Calculated properties

At the r2SCAN meta-GGA level, a 2D sheet of Bi2Sb2SeSTe4 (remark: doubtful: it includes the strain energy of another functional's geometry) shows a mixing energy relative to isostructural BiSbSeTe2 and BiSbSTe2 sheets of -0.211 meV per atom.